* tetragonal WMo2O6(001) [P42/mnm, No. 136], slab thickness = 4.0 Å: r2SCAN meta-GGA work function Φ 3.4 eV
* tetragonal CrAl2(001) [I41/amd, No. 141], slab thickness = 17.3 Å: HISS work function Φ 4.5 eV
* orthorhombic ZnP2(010) [Pna21, No. 33], slab thickness = 5.1 Å: DFT (PBEsol) work function Φ 4.9 eV
* monoclinic MgIrO4(001) [P21/c, No. 14], slab thickness = 10.0 Å: SG4 work function Φ 5.5 eV
* tetragonal LaCuNiGe2(100) [P4/nmm, No. 129], slab thickness = 8.4 Å: r2SCAN meta-GGA work function Φ 4.0 eV
* Sr2Ag [C2/m], (001) surface, 7.5 Å film: BEEF-vdW work function Φ 2.7 eV
* monoclinic YP5(001) [P21/m, No. 11], slab thickness = 15.5 Å: DFT (PBEsol) work function Φ 3.7 eV
* Zr3N [R-3c], (10-10) surface, 8.1 Å film: DFT (PBEsol) work function Φ 3.1 eV
* cubic ScAuZnAl(110) [F-43m, No. 216], slab thickness = 9.1 Å: DFT (PBEsol) work function Φ 4.2 eV
* tetragonal W4Mo5(110) [I4/mmm, No. 139], slab thickness = 13.3 Å: DFT (PBEsol) work function Φ 4.8 eV
* MgY2Se3 [I4/mmm], (001) surface, 8.6 Å film: DFT-LDA work function Φ 2.7 eV
* trigonal CoNiCu4(11-20) [P3m1, No. 156], slab thickness = 3.7 Å: AM05 work function Φ 4.1 eV
* tetragonal Fe3Pd5(110) [P4/mmm, No. 123], slab thickness = 9.6 Å: r2SCAN meta-GGA work function Φ 4.6 eV
* tetragonal YbAu2Si2(100) [I4/mmm, No. 139], slab thickness = 8.5 Å: r2SCAN meta-GGA work function Φ 4.3 eV
* cubic VRuIrGa(110) [F-43m, No. 216], slab thickness = 8.5 Å: BEEF-vdW work function Φ 4.8 eV
* BaAg, (010) film, about 10 Å thick, with Cd for the outermost Ag: optB88-vdW work function Φ 1.7 eV
* MgPd2Cu, thin (110)-oriented layer, film thickness ~11 Å: r2SCAN meta-GGA work function Φ 4.3 eV
* TiCu2, thin (10-10)-oriented layer, ~7 Å thick, outermost Cu replaced by Ir: DFT-LDA work function Φ 5.3 eV
* PtAg [Pmmn], (010) surface, 9.4 Å film: HSEsol+SOC (remark: doubtful: the cells may differ in a second way, such as a distortion that only some of them made, so their differences needn't come from the stated change) work function Φ 5.1 eV
* orthorhombic Hf3CoGe2(001) [Pnma, No. 62], slab thickness = 5.1 Å: r2SCAN meta-GGA work function Φ 4.2 eV
* monoclinic GaAlAsSb(010) [Cm, No. 8], slab thickness = 13.3 Å: DFT (PBEsol) work function Φ 4.5 eV
* trigonal Ag2Cr2TiSe6(10-10) [P-31m, No. 162], slab thickness = 16.3 Å: DFT (PBEsol) work function Φ 4.9 eV
* orthorhombic HfPtZn(100) [Cmcm, No. 63], slab thickness = 8.6 Å: SG4 work function Φ 4.4 eV
* orthorhombic Zr2AuC(001) [Cmcm, No. 63], slab thickness = 9.3 Å: MVS work function Φ 3.7 eV